LuAgOS in #119 by DFT-PBE → cell volume per atom 17.7 A^3/atom